crystal; space group; system; functional; result; experiment
As2S6Sr3; R3c, No. 161; (11-20) slab, against: CdTe; band alignment in G0W0 (on r2SCAN's bands); "G0W0 ionization potential 6.19 eV; EA (G0W0) 2.85 eV; electron injection barrier from CdTe at the most stable face (G0W0) 1.63 eV; G0W0 hole injection barrier from CdTe at the lowest-energy surface -0.10 eV; G0W0 limiting barrier height from CdTe -0.10 eV"; -
As4C6Zr9; C2/m, No. 12; (11-1) slab; DFT-r2SCAN; work function φ 4.14 eV; -
silicon carbide; Pbam, No. 55; -; DFT-r2SCAN; "mass density 3.16 g cm⁻³; cohesive energy per atom 6.38 eV/atom"; "SiC (phase not stated): density = 3.21 g/cm³ (300 K); SiC (β, F-43m): cohesive energy = 1227 kJ/mol, or 6.359 eV per atom (0 K, from formation enthalpies)"
wurtzite-derived beryllium silicon nitride; -; -; BEEF-vdW; "mass density 3.19 g cm⁻³; formation energy with respect to competing phases -145 meV/atom"; density = 3.24 g/cm³ (298 K, X-ray)
BaHgTe2; Pa-3, No. 205; -; r2SCAN+rVV10; net magnetization 0.00 μB/atom; -
AcGeSc; I4/mmm, No. 139; -; DFT-r2SCAN; "mass density 6.85 g cm⁻³; cohesive energy per atom 4.55 eV/atom"; -
Co2Pd2Pt; I4/mmm, No. 139; -; DFT-r2SCAN; "formation energy with respect to competing phases 14 meV/atom; density of states at the Fermi level 0.68 per eV per atom"; -
O12P3TiV; R-3, No. 148; element: V; PBEsol+U+V (U and V by linear response); largest atomic magnetic moment from PBEsol+U+V 0.00 μB; -
ClORb3; Pnma, No. 62; non-spin-polarized; r2SCAN+rVV10; calculated minimum direct energy gap 1.95 eV; -
Ge2Na3P3Sn; Cm, No. 8; -; DFT-r2SCAN; heat of formation -0.34 eV/atom; -
Mg4ZnO5; I4/m; N on O's site; the study of a defect (r2SCAN, against HSE06's band edges, with one trapped carrier's self-interaction removed); defect formation energy E_f (EF at midgap, most favorable chemical potentials) 2.56 eV; -
In2Mo3Nb3O12; Pmm2, No. 25; -; DFT-r2SCAN; bulk modulus K 83 GPa; -
AlAu2Ir2Ti2; Immm, No. 71; -; DFT-r2SCAN; "modulus of elasticity in shear 80 GPa; Young's modulus E 212 GPa"; -
Sn5V6O24; P1; -; DFT-HSE06; "calculated minimum direct energy gap 3.38 eV; calculated band gap with SOC 3.37 eV"; -
LaO3Sr2; I4/mmm, No. 139; -; r2SCAN+rVV10; "mass density 5.94 g cm⁻³; formation energy with respect to competing phases 49 meV/atom; cohesive energy per atom 5.81 eV/atom; density of states at the Fermi level 0.22 per eV per atom"; -
NiO6Si2Zn; C2/c, No. 15; -; r2SCAN+U; bulk modulus K 109 GPa; -